Calculated properties

Compound & Space group & Theory & Remark & Result \\
\hline
green phase BaLu2CuO5 & - & r²SCAN & - & Cu–O nearest-neighbor distance 1.97 Å; Lu–O nearest-neighbor distance 2.22 Å; Ba–O nearest-neighbor distance 2.61 Å \\
SrPb2MgCl8 & P2/m & r²SCAN+rVV10 & - & mean Bader effective charge Q_B of Sr 1.64 e; mean Bader effective charge Q_B of Pb 1.35 e; mean Bader effective charge Q_B of Mg 1.75 e; mean Bader effective charge Q_B of Cl -0.76 e \\
CoCmO3 & R-3c & r²SCAN+U & - & effective mass of electrons 0.80 mₑ \\
La3RhIn3Pb2 & P-62m & r²SCAN & - & Re(ε) at 633 nm 2.8; ε_2 at 633 nm 20 \\
MgAu12Zn6 & R-3 & r²SCAN & - & mean Bader effective charge Q_B of Mg 1.65 e; mean Bader effective charge Q_B of Au -0.44 e; mean Bader effective charge Q_B of Zn 0.60 e \\
TiNbPt14 & P4/mmm & r²SCAN & - & Drude plasma frequency 4.52 eV; rms electron group velocity at E_F 3.50 ×10⁵ m/s; ρλ 10.2 ×10⁻¹⁶ Ω m²; minimum plasma energy ħω_p 3.66 eV; ħω_p (max) 4.89 eV; figure of merit ρλ along the optimal transport axis 9.22 ×10⁻¹⁶ Ω m² \\
Rb3NaAg2H6 & P-3m1 & r²SCAN & - & conduction-band effective mass parallel to the ab plane 0.80 mₑ; effective mass of electrons along the crystallographic c axis 2.4 mₑ \\
K2ZrWN4 & I-4 & r²SCAN & - & electron density-of-states effective mass 1.5 mₑ; conduction band effective density of states N_c at room temperature 4.8e+19 per cm³; energy difference between the first and second conduction bands 0.46 eV; valence-band hole effective mass 1.4 mₑ; effective hole mass for density of states calculations 2.5 mₑ; valence band effective density of states N_v at room temperature 1e+20 per cm³ \\
CuInSeS & I212121 & r²SCAN & - & hole mass parallel to the c-axis 0.86 mₑ; hole effective mass along b 0.89 mₑ; hole effective mass along the a axis 0.95 mₑ \\
Ni4Cu & I4/m & r²SCAN & - & Fermi-level density of states 0.94 per eV per atom \\
elpasolite Rb2NaErF6 & - & r²SCAN shifted to the HSE06 gap & - & photon energy at which the direct absorption coefficient reaches 10 μm⁻¹ 9.87 eV; direct contribution to the absorption coefficient at 589 nm 0.00 per μm; maximum theoretical PV efficiency for a 0.5-micrometer-thick absorber (direct absorption only) 0.0 % \\
MgTiCoIr & F-43m & r²SCAN & metallic, and in good metals electrons carry most of the heat & Pugh's ratio B/G 2.05; v_l 5.23 km/s; transverse acoustic velocity 2.84 km/s; mean sound velocity v_m 3.17 km/s; Debye temp. 392 K; lower limit of lattice thermal conductivity 1.0 W/(m K) \\